First-principles data

[HSE] tetragonal Pb₄CdS₅ (I4), (110)-oriented surface, 19.4 Å slab: E_vac − E_CBM = 3.02 eV
[HISS] Gd2OS2 (P21/c), (110) surface, 10.6 Å film: E_vac − E_CBM = 2.29 eV
[r2SCAN+D3(BJ)-ATM] InSb2S4F, Mg substituting for Sb (5-fold site) in a sheet, 1 in 8 (remark: doubtful): E_vac − E_CBM = 5.76 eV
[TM] Ta2VO6 (C2/m), (010) surface, 5.6 Å film: E_vac − E_CBM = 2.83 eV
[HLE16] monoclinic CdHg₂S₃ (Cc), (010)-oriented surface, 12.4 Å slab: E_vac − E_CBM = 5.56 eV
[GGA-PBEsol] NaCaClBr2 (Cmcm), (100) surface, 6.2 Å film: E_vac − E_CBM = 1.92 eV
[HISS] TiTa2Se4 (C2/m), (010) surface, 8.5 Å film (remark: doubtful): E_vac − E_CBM = 4.17 eV
[HSE] monoclinic SrLaAgSe₃ (P2₁/m), (010)-oriented surface, 8.5 Å slab: E_vac − E_CBM = 2.93 eV
[DFT-LDA] WMoS4, neutral S-on-W antisite in a sheet, 24-atom cell: E_vac − E_CBM = 5.42 eV
[HSE12] monoclinic RbCrI₃ (C2/m), (100)-oriented surface, 13.6 Å slab (remark: doubtful: the cell's symmetry or starting geometry may have kept it from a lower structure): E_vac − E_CBM = 2.94 eV
[r²SCAN] tetragonal BeCd₃Te₄ (I4̄2m), (100)-oriented surface, 12.5 Å slab: E_vac − E_CBM = 4.57 eV
[TASK] PdCl₂ (palladous chloride), neutral Pd monovacancy in a sheet, 36-site supercell: E_vac − E_CBM = 6.27 eV
[HISS] tetragonal Ba₂ThS₆ (P4₂/nmc), (100)-oriented surface, 5.5 Å slab: E_vac − E_CBM = 2.03 eV
[r2SCAN+D4] cubic BaSiF₆ (barium fluosilicate) (Fm3̄m), (110)-oriented surface, 6.0 Å slab: E_vac − E_CBM = 1.68 eV
[SG4] K2NiF4-type Ca2SiO4 (I4/mmm), (100) surface, 8.9 Å film: E_vac − E_CBM = 1.39 eV
[r²SCAN] monoclinic Mg₂GeSiO₆ (P2₁/c), (010)-oriented surface, 10.1 Å slab: E_vac − E_CBM = 3.21 eV
[r²SCAN] orthorhombic Ca₃PbH₂ (Cmcm), (110)-oriented surface, 13.9 Å slab: E_vac − E_CBM = 2.73 eV
[DFT-LDA] ZnAlPS (R3m), (11-20) surface, 5.7 Å film: E_vac − E_CBM = 4.68 eV
[MS0] rhombohedral SrSnS₃ (R3̄), (112̄0)-oriented surface, 13.6 Å slab: E_vac − E_CBM = 4.26 eV
[HSE] monoclinic InAl₂Sb₃ (Cc), (010)-oriented surface, 13.3 Å slab: E_vac − E_CBM = 3.83 eV
[HSE] orthorhombic RbInPo (Cmcm), (001)-oriented surface, 5.5 Å slab: E_vac − E_CBM = 2.26 eV
[HSE] monoclinic Sr₂UCu₂S₅ (C2/m), (010)-oriented surface, 7.8 Å slab: E_vac − E_CBM = 3.74 eV
[HSEsol] trigonal MgSc₂SnO₆ (P3̄m1), (101̄0)-oriented surface, 5.8 Å slab: E_vac − E_CBM = 3.56 eV
[PBEsol+D3(BJ)] tetragonal Zn₅S₄Se (I4̄m2), (100)-oriented surface, 3.8 Å slab: E_vac − E_CBM = 2.92 eV